Calculated properties

| Formula | System | Method | Remark | Binding energy offset of the hafnium 4f7/2 photoemission peak from the substrate's own peak [eV] |
|---|---|---|---|---|
| fluorinated monoclinic HfO2(001), with 7.6 bridging F per nm² | surface Hf atom (bonded to 5 O and 2 F, and to O of the adsorbate; 1.3 Å below the adsorbate-free surface's top heavy atom) beside intact adsorbed H2O2, coverage 0.95 per nm² | PBEsol ΔSCF on r2SCAN+rVV10 geometries | its lab check passed, but had no case like this; one of several forms of this termination; the surface is metastable, as it has a lower form; less sure for a transition metal in a compound | 0.49 |